## LiPtSbY (F-43m, No. 216)
r²SCAN results
net magnetic moment μ: 0.00 μB/atom

## Pt6P (P4/mmm)
r²SCAN results
net magnetic moment μ: 0.00 μB/atom

## Nd4N2Se3 (C2/m)
r²SCAN results
remark: 4f moments left out
net magnetic moment μ: 0.00 μB/atom

## NiZr3 (Cmcm, No. 63)
r²SCAN results
net magnetic moment μ: 0.00 μB/atom

## AgTe3 (Im-3m, No. 229)
r²SCAN results
net magnetic moment μ: 0.00 μB/atom

## KPd5Pb3 (P4/mmm)
r²SCAN results
net magnetic moment μ: 0.00 μB/atom

## IrTh (Pm-3m, No. 221)
PBE results
net magnetic moment μ: 0.00 μB/atom

## CaPtSr (F-43m, No. 216)
r²SCAN+rVV10 results
net magnetic moment μ: 0.00 μB/atom

## AlB3Fe3Zn (Cmcm, No. 63)
r²SCAN results
remark: the magnetic order is undecided
net magnetic moment μ: 0.55 μB/atom

## As3Cu3La2 (P6_322, No. 182)
r²SCAN results
net magnetic moment μ: 0.00 μB/atom

## Li5O2F (Imm2)
r²SCAN results
net magnetic moment μ: 0.00 μB/atom

## Er2Ga3Rh2Zn (Cm, No. 8)
r²SCAN results
remark: 4f moments left out
net magnetic moment μ: 0.00 μB/atom

## EuSi2 (P6/mmm)
r²SCAN results
net magnetic moment μ: 0.00 μB/atom

## CLa2Sc2Sn2 (I4/mmm, No. 139)
PBEsol results
net magnetic moment μ: 0.00 μB/atom

## L12 Pd3Ti
r²SCAN+rVV10 results
net magnetic moment μ: 0.00 μB/atom

## BO4V (I-4, No. 82)
r²SCAN+rVV10 results
net magnetic moment μ: 0.00 μB/atom